Computed values

With r2SCAN, we obtain for a Pd(Au) center in Heusler LuAu2In (1/16 substitution) a substitution energy E_sub of -0.35 eV.